Na2SrSnSe4 (No. 121) was studied in HSE06 hybrid DFT, where its calculated band gap Eg equals 2.8 eV. Within G0W0 with spin-orbit coupling, Ba2GeTe2Se2 (No. 62) is found to have a calculated band gap Eg of 2.1 eV. Within HSE06 hybrid DFT, Bi2Sb2TeSe5 (P-1) is found to have a calculated band gap Eg of 0.7 eV. D03 Fe3Ga (No. 225) was studied in r2SCAN meta-GGA, where its calculated band gap Eg equals 0.0 eV. Ca2LaSnN (P4/mmm) was studied in HSE06 with spin-orbit coupling, where its calculated band gap Eg equals 0.0 eV. Within HSE06 hybrid DFT, LiMgIrH6 (No. 163) is found to have a calculated band gap Eg of 4.7 eV. Zr3N4 (No. 63) was studied in r2SCAN meta-GGA, where its calculated band gap Eg equals 0.2 eV. As measured, Zr3N4 (phase not stated) has a band gap of 2.2 eV (approximate value). Within HSE06 hybrid DFT, PbHfO4 (No. 13) is found to have a calculated band gap Eg of 3.2 eV.